First-principles data

[r²SCAN] an extra Ti atom in amorphous Si3N4, charge +4, mean over cells' lowest sites (remark: this method missed its lab check; a learned potential made the glass; the guest binds to a flaw of the glass in some cells): distance from Ti to its nearest atom = 1.88 Å
[r²SCAN] one extra Ti atom in 7% F fluorosilicate glass (SiOF), charge 0, mean over cells' lowest sites (remark: this method missed its lab check; the glass is a bond-switching model): distance from Ti to its nearest atom = 1.84 Å
[r²SCAN] amorphous Al3O3N with one added Ti atom, charge +2, mean over cells' lowest sites (remark: this method missed its lab check; a learned potential made the glass): distance from Ti to its nearest atom = 1.90 Å